Formula	Space group	Theory	Surface energy γ [J/m^2]
AsTeTi (010) surface	Immm	r²SCAN	0.49